2H-WSe₂, Rh(W), 25% Rh | HSE06+D3(BJ) | calculated occupied-unoccupied gap 0.000 eV
GaSb (gallium antimonide), Pt(Ga), 1 in 16 | HSE | calculated occupied-unoccupied gap 0.000 eV
InAlAsSb in P3m1, neutral As-on-Sb antisite (next to 4 In), 32-atom cell | GGA-PBEsol | calculated occupied-unoccupied gap 0.000 eV
TiMoSTe₃ in P3m1, No. 156 | r²SCAN | calculated occupied-unoccupied gap 0.056 eV
Hf4S3Se4Te in Pm, neutral Se-on-S antisite (site 3 of 3), 24-atom cell | TM | calculated occupied-unoccupied gap 0.017 eV
Ge₇C in Imm2, No. 44 | HSE | calculated occupied-unoccupied gap 0.026 eV
HgSb₁₃Se₇Te₁₄ in R3, No. 146 | optB88-vdW | calculated occupied-unoccupied gap 0.000 eV
ordered InP₀.₇₅Sb₀.₂₅ in P1, No. 1, Pb(In) (site 1 of 8), 1 in 16 | HISS | calculated occupied-unoccupied gap 0.000 eV
ScNi₂B (scandium nickel boride) in P3₂12, No. 153, Fe(Ni), 1 in 18 | r2SCAN+rVV10 | calculated occupied-unoccupied gap 0.000 eV
ordered Si₀.₅Sn₀.₅ in P3m1, No. 156, V(Sn)⁰ (site 3 of 4), 32-atom cell | GGA-PBEsol | calculated occupied-unoccupied gap 0.000 eV
LiH₂AsOF₆ in Imma, No. 74, V(F)⁰ (site 1 of 2), 44-atom cell | HSE | calculated occupied-unoccupied gap 2.642 eV | M_tot per cell 1 Bohr magnetons
GdVO4 in I41/a, Cl substituting for O, 1 in 16 | HSE12 | calculated occupied-unoccupied gap 3.437 eV | M_tot per cell 29 Bohr magnetons | maximum site-projected spin moment 6.950 Bohr magnetons
In₇P₂As₂Sb₃ in R3m, No. 160, Ga(In) (site 6 of 7), 14.3% Ga | r²SCAN | calculated occupied-unoccupied gap 0.000 eV
ordered CdSnP₁.₅Sb₀.₅ in C2, No. 5 | BEEF-vdW | calculated occupied-unoccupied gap 0.047 eV
CaTiP₂O₈ in C2/m, No. 12, Si(P), 1 in 6 | Hartree-Fock | calculated occupied-unoccupied gap 13.28 eV
CsAg3F6 in P1, Hg substituting for Ag (site 1 of 3), 1 in 9 | HSE | calculated occupied-unoccupied gap 2.075 eV | M_tot per cell 1 Bohr magnetons | maximum site-projected spin moment 0.596 Bohr magnetons
Sn₅Ge₃Si₄ in P3m1, No. 156, V(Sn)⁰ (site 5 of 5), 36-atom cell | GGA-PBEsol | calculated occupied-unoccupied gap 0.000 eV
HfGeSe in P4/nmm, No. 129, Cl(Se), 1 in 16 | r²SCAN | calculated occupied-unoccupied gap 0.000 eV
TaAs₂ (tantalum arsenide) in C2/m, No. 12 | HISS+SOC | calculated occupied-unoccupied gap 0.000 eV
B₅N₃PAs in Imm2, No. 44, Se(P), 1 in 5 | DFT-LDA | calculated occupied-unoccupied gap 0.000 eV
ordered Si₀.₅Ge₀.₂₅Sn₀.₂₅ in P3̄m1, No. 164, As(Ge), 1 in 8 | HSE | calculated occupied-unoccupied gap 0.000 eV
BaSi2 in P4332 | DFT-LDA (remark: doubtful: the k-points may have missed a band edge, or a crossing of bands) | calculated occupied-unoccupied gap 0.060 eV
In₅NP₄ in Cm, No. 8 | HSE | calculated occupied-unoccupied gap 0.080 eV
Y-Co-In compound Y₈CoIn₃ in P6₃mc, No. 186, Oᵢ⁰, 24-atom cell | DFT-LDA | calculated occupied-unoccupied gap 0.000 eV